Within PBE+D3(BJ), Al<sub>8</sub>Te<sub>3</sub>Se<sub>3</sub>S<sub>2</sub> (Pm, no. 6) is found to have a hole eff. mass (directional harmonic avg.) of 0.332 m0. Within DFT (PBE), a neutral O-site vacancy (site 3 of 3) in MgZn<sub>2</sub>O<sub>3</sub> (Cmc2<sub>1</sub>, no. 36) (24-atom cell, from the pure elements) is found to have a formation energy E<sub>f</sub> of 4.21 eV.